DFT results

Task: estimate the r²SCAN result for a neutral oxygen self-interstitial in TiMg2GeO6 (space group R3) (40-atom supercell, elemental reference states) (remark: doubtful: it includes the strain energy of another functional's geometry).
Answer: formation energy 1.68 eV

Q: What does r²SCAN give for the (111) surface of Ru3Sb (space group Pm-3m) (4.5 Å film) (remark: doubtful: it includes the strain energy of another functional's geometry)?
A: The surface energy is 1.14 J/m2.

Q: What does r²SCAN give for antimony incorporated on the selenium sublattice in a sheet of ordered AlSe0.5S0.5 (1 of 9 replaced)?
A: The work function is 5.49 eV.

Q: What does GGA-PBE give for CaF2-type CoSi2(111) (6.1 Å slab) (remark: doubtful: it includes the strain energy of another functional's geometry)?
A: The surface energy is 1.50 J/m2.